Computed values

At the rSCAN level, ordered Ga<sub>0.875</sub>Al<sub>0.125</sub>Se in P3m1, #156 shows an effective mass of electrons of 0.43 m₀.
According to r2SCAN, In<sub>2</sub>TiBr<sub>2</sub>I<sub>4</sub> in C2/m, #12 has an effective mass of electrons of 1.44 m₀.
According to AM05, CsLi<sub>2</sub>Br<sub>3</sub> in P-4m2, #115 has an effective mass of electrons of 0.36 m₀.
At the PBEsol level, KAgO<sub>2</sub> in Pmmm, #47 ((001) in-plane biaxial strain of -2%) shows an effective mass of electrons of 0.69 m₀.
Experimentally, unstrained HgSe (F-43m) has an electron mass of 0.03 m_e (density-of-states). At the PBEsol level, mercury selenide in P3<sub>2</sub>21, #154 (uniaxial strain ∥ [1-100]: +2.4%, transverse dimensions constant) (remark: doubtful: two programs disagree under PBEsol) shows an effective mass of electrons of 1.00 m₀.
At the PBEsol+D3(BJ) level, C<sub>4</sub>O<sub>2</sub>Se<sub>4</sub> in P2<sub>1</sub>/c, #14 ((010) in-plane biaxial strain of -0.75%) shows an effective mass of electrons of 3.89 m₀.
At the HLE17 level, Ga<sub>3</sub>Al<sub>5</sub>PAs<sub>7</sub> in Pm, #6 (under uniaxial strain of +1.6% in the [001] direction) shows an effective mass of electrons of 0.12 m₀.
At the HSE06 level, ordered Mg<sub>0.25</sub>Hg<sub>0.75</sub>Te in P-4m2, #115 shows an effective mass of electrons of 0.05 m₀.
At the r2SCAN level, cubic cesium silver bismuth chloride shows an effective mass of electrons of 0.38 m₀.
According to rev-vdW-DF2, AgInP<sub>2</sub>SeS<sub>5</sub> in P1, #1 has an effective mass of electrons of 0.27 m₀.
At the rev-vdW-DF2 level, KHCl<sub>2</sub> in P2<sub>1</sub>/m, #11 shows an effective mass of electrons of 0.46 m₀.
According to HSE06, Ta<sub>3</sub>NbSn<sub>2</sub>Se<sub>12</sub> in P1, #1 has an effective mass of electrons of 1.05 m₀.
At the rev-vdW-DF2 level, C<sub>4</sub>Cl<sub>3</sub>CoO<sub>4</sub>Ge in R3, #146 (under 1.5 GPa pressure) shows an effective mass of electrons of 1.93 m₀.
According to HSE06, SbGaO<sub>2</sub>S in P4mm, #99 has an effective mass of electrons of 0.33 m₀.
According to r2SCAN+D3(BJ), BiF<sub>4</sub> in P1, #1 has an effective mass of electrons of 0.86 m₀.
According to rev-vdW-DF2, tantalum pentoxide in C2/m, #12 has an effective mass of electrons of 0.45 m₀.
At the LDA level, Sc2VAsO8 in I-4 (+1% uniaxial strain along [001]) shows an effective mass of electrons of 3.03 m₀.
At the r2SCAN+D3(BJ) level, C<sub>4</sub>H<sub>20</sub>Cl<sub>6</sub>Ir<sub>2</sub>O<sub>6</sub> in P-1, #2 (under 2 GPa pressure) (remark: doubtful) shows an effective mass of electrons of 2.83 m₀.
At the PBEsol level, SrTi<sub>3</sub>O<sub>7</sub> in P2<sub>1</sub>/m, #11 shows an effective mass of electrons of 1.59 m₀.
At the BEEF-vdW level, In2S3 in R-3c (+5.4% shear strain between [11-20] and [1-100]) shows an effective mass of electrons of 0.09 m₀.
According to PBEsol, C<sub>5</sub>RuSe<sub>5</sub> in C2/c, #15 has an effective mass of electrons of 3.08 m₀.
At the optB88-vdW level, Na<sub>3</sub>Cu<sub>3</sub>As<sub>2</sub>Se<sub>2</sub>S<sub>6</sub> in P1, #1 (in the Na<sub>3</sub>Cu<sub>3</sub>P<sub>2</sub>Se<sub>2</sub>S<sub>6</sub> lattice) shows an effective mass of electrons of 0.28 m₀.
According to EV93, CaRhO<sub>6</sub>Br in P312, #149 (in the SrRhO<sub>6</sub>Br lattice) has an effective mass of electrons of 2.03 m₀.
At the PBEsol level, BaCaSn<sub>2</sub>O<sub>6</sub> in P4/mmm, #123 shows an effective mass of electrons of 0.19 m₀.
At the vdW-DF level, 2H-strontium nickelate (under 9 GPa pressure) shows an effective mass of electrons of 1.29 m₀.
At the PBEsol+D3(BJ) level, Ge<sub>2</sub>H<sub>6</sub>O<sub>2</sub>S in Cmcm, #63 (under uniaxial strain of -1.5% in the [010] direction) shows an effective mass of electrons of 0.77 m₀.
At the r2SCAN level, CsBaAs in P-62m shows an effective mass of electrons of 0.22 m₀.
At the PBEsol level, RbCoO<sub>2</sub> in P6<sub>3</sub>/mmc, #194 (remark: doubtful) shows an effective mass of electrons of 1.48 m₀.
According to r2SCAN, Na3ClI2 in Imm2 has an effective mass of electrons of 0.39 m₀.
At the PBEsol+D3(BJ) level, ordered Mg<sub>0.5</sub>Zn<sub>0.5</sub>S in Pmc2<sub>1</sub>, #26 (under uniaxial strain of -3.6% in the [010] direction) shows an effective mass of electrons of 0.21 m₀.
According to rVV10, C<sub>24</sub>H<sub>20</sub>Si in P-42<sub>1</sub>c, #114 ((110) in-plane biaxial strain of +0.5%) (remark: doubtful: the cell isn't fully relaxed) has an effective mass of electrons of 1.75 m₀.
At the HSEsol level, Mg<sub>2</sub>YSbO<sub>6</sub> in R3, #146 shows an effective mass of electrons of 0.42 m₀.